La₁₁Cu₄Si₆ in C2/m, No. 12
functional: DFT-r2SCAN
11 component of the elastic stiffness tensor in Voigt notation: 91.1 GPa
12 component of the elastic stiffness tensor in Voigt notation: 40.4 GPa
13 component of the elastic stiffness tensor in Voigt notation: 37.4 GPa
22 component of the elastic stiffness tensor in Voigt notation: 102 GPa
23 component of the elastic stiffness tensor in Voigt notation: 43.0 GPa
33 component of the elastic stiffness tensor in Voigt notation: 85.8 GPa

Rb₂Mo(O₂)₄ in P2₁/c, No. 14
functional: r2SCAN+SOC
valence-band spin-splitting energy: 0.00 meV
valence-band spin-splitting coefficient α: 0.00 eV Å
conduction-band spin splitting Δ_c: 0.00 meV
conduction-band spin-splitting coefficient α: 0.00 eV Å